First-principles data

According to HSE06 + spin-orbit coupling, holes in BaIn (space group Cmcm) has a thermoelectric power at room temperature and a carrier density of 1e+18 cm⁻³ of 3 μV K⁻¹, a thermoelectric power at room temperature and a carrier density of 1e+19 cm⁻³ of 3 μV K⁻¹, a thermoelectric power at room temperature and a carrier density of 1e+20 cm⁻³ of 4 μV K⁻¹ and a thermoelectric power at room temperature and a carrier density of 1e+21 cm⁻³ of 0 μV K⁻¹.

According to HSE06 + spin-orbit coupling, holes in monoclinic Ba2ScTaS6 (barium scandium tantalum sulfide) (space group P21/c) has a thermoelectric power at room temperature and a carrier density of 1e+18 cm⁻³ of 587 μV K⁻¹, a thermoelectric power at room temperature and a carrier density of 1e+19 cm⁻³ of 398 μV K⁻¹, a thermoelectric power at room temperature and a carrier density of 1e+20 cm⁻³ of 241 μV K⁻¹ and a thermoelectric power at room temperature and a carrier density of 1e+21 cm⁻³ of 102 μV K⁻¹.

At the r2SCAN + spin-orbit coupling level, holes in monoclinic YCd4O10B3 (space group Cm) shows a thermoelectric power at room temperature and a carrier density of 1e+18 cm⁻³ of 653 μV K⁻¹, a thermoelectric power at room temperature and a carrier density of 1e+19 cm⁻³ of 455 μV K⁻¹, a thermoelectric power at room temperature and a carrier density of 1e+20 cm⁻³ of 259 μV K⁻¹ and a thermoelectric power at room temperature and a carrier density of 1e+21 cm⁻³ of 89 μV K⁻¹.

According to HSE06 + spin-orbit coupling, holes in high-temperature monoclinic BiPO4 has a thermoelectric power at room temperature and a carrier density of 1e+18 cm⁻³ of 552 μV K⁻¹, a thermoelectric power at room temperature and a carrier density of 1e+19 cm⁻³ of 355 μV K⁻¹, a thermoelectric power at room temperature and a carrier density of 1e+20 cm⁻³ of 171 μV K⁻¹ and a thermoelectric power at room temperature and a carrier density of 1e+21 cm⁻³ of 55 μV K⁻¹.

At the r2SCAN + spin-orbit coupling level, electrons in GaTi3C2 MAX phase (remark: The undoped crystal's own electrons and holes change the coefficient by 10 μV/K or more up to 10²¹ per cm³ at 300 K, up to 10²¹ at 600 K and up to 10²¹ at 900 K, and the second set's often at heavier doping and lower temperature too. Those values, of which some even have their sign reversed, hang on the overlap, and on giving electrons and holes the same relaxation time. r2SCAN can close a real gap. HSE06 gives these bands no gap) shows a thermoelectric power at room temperature and a carrier density of 1e+18 cm⁻³ of 13 μV K⁻¹, a thermoelectric power at room temperature and a carrier density of 1e+19 cm⁻³ of 13 μV K⁻¹, a thermoelectric power at room temperature and a carrier density of 1e+20 cm⁻³ of 13 μV K⁻¹ and a thermoelectric power at room temperature and a carrier density of 1e+21 cm⁻³ of 13 μV K⁻¹.

According to HSE06 + spin-orbit coupling, electrons in rhombohedral LaWN3 (lanthanum tungsten nitride) (space group R3c) has a thermoelectric power at room temperature and a carrier density of 1e+18 cm⁻³ of -623 μV K⁻¹, a thermoelectric power at room temperature and a carrier density of 1e+19 cm⁻³ of -424 μV K⁻¹, a thermoelectric power at room temperature and a carrier density of 1e+20 cm⁻³ of -227 μV K⁻¹ and a thermoelectric power at room temperature and a carrier density of 1e+21 cm⁻³ of -64 μV K⁻¹.

At the r2SCAN + spin-orbit coupling level, electrons in orthorhombic Y2TiSnO7 (yttrium titanium tin oxide) (space group Imma) shows a thermoelectric power at room temperature and a carrier density of 1e+18 cm⁻³ of -581 μV K⁻¹, a thermoelectric power at room temperature and a carrier density of 1e+19 cm⁻³ of -384 μV K⁻¹, a thermoelectric power at room temperature and a carrier density of 1e+20 cm⁻³ of -198 μV K⁻¹ and a thermoelectric power at room temperature and a carrier density of 1e+21 cm⁻³ of -73 μV K⁻¹.

At the r2SCAN + spin-orbit coupling level, electrons in orthorhombic CaGe2O5 shows a thermoelectric power at room temperature and a carrier density of 1e+18 cm⁻³ of -351 μV K⁻¹, a thermoelectric power at room temperature and a carrier density of 1e+19 cm⁻³ of -166 μV K⁻¹ and a thermoelectric power at room temperature and a carrier density of 1e+20 cm⁻³ of -47 μV K⁻¹.